Simulation summary

transition-state theory on rev-vdW-DF2//r2SCAN+rVV10 run on amorphous Si3N4 with surface densities of 4.3 NH2 and 4.3 NH per nm², MoCl5 adsorbed on a full inhibitor layer of acetylacetone (enol) (bound by Hacac + NH2* → C5H7O2* + NH3; 3.4 per nm²), supercell area of 1.16 nm² (remark: not checked against measurements; one patch of a glass that a learned potential made; the slab has a lower form; with estimated vibrations) finished: Arrhenius activation energy of molecular desorption (400 °C) = 1.30 eV, log10 of the rate constant of molecular desorption in s⁻¹ (250 °C) = 6.6, log10 of the rate constant of molecular desorption in s⁻¹ (400 °C) = 9.4, log10 of the rate constant of molecular desorption in s⁻¹ (550 °C) = 11.1